Simulation summary

Task: estimate the HSE06 ΔSCF on r2SCAN+rVV10 geometries result for a surface Ga atom (bonded to 3 O, and to N of the adsorbate; 1.8 Å below the adsorbate-free surface's top heavy atom) beside intact adsorbed SiMe3(NHSiMe3) on bare amorphous InGaZnO4 (coverage 0.86 per nm²) (remark: its lab check passed, but had no case like this; one small patch, and a learned potential made the glass; its calibration, in a metal, may not carry over; a bond of the surface opens).
Answer: gallium 2p3/2 ionisation energy referred to the adsorbate-free surface's vacuum level after calibration against a single measured line 1123.20 eV